First-principles data

Q: What does PET-MAD-S 1.6 (machine-learned potential) give for Bi2SnIn2 [C2/m] (under biaxial strain of +1% in the (100) plane) (remark: doubtful: it relaxed to a cell whose proportions differ from the given one's by over 8%)?
A: The average volume per atom is 29.7 A^3/atom.

Q: What does PET-MAD-S 1.6 (machine-learned potential) give for Zn3Hg2Se4Te [R3m]?
A: The average volume per atom is 26.4 A^3/atom.

Q: What does vdW-DF3-opt1 give for PbGeAs2 [I-42d]?
A: The average volume per atom is 25.7 A^3/atom.

Q: What does r²SCAN give for Pt4CoFeTa2 [Cmmm]?
A: The average volume per atom is 14.7 A^3/atom.

Task: estimate the r2SCAN+D3(BJ)-ATM result for TaRb2FrO4 [I-42m] (under biaxial strain of -1% in the (001) plane).
Answer: average volume per atom 23.4 A^3/atom

Q: What does PET-OMat-S (machine-learned potential) give for PdLiIn2 [Fm-3m]?
A: The average volume per atom is 18.1 A^3/atom.

Q: What does r²SCAN give for ordered ScP0.25As0.75 [Cmmm] (uniaxial strain ∥ [010]: +3%)?
A: The average volume per atom is 20.5 A^3/atom.

Task: estimate the GGA-PBEsol result for SrBa2SeO6 [Fm-3m].
Answer: average volume per atom 14.5 A^3/atom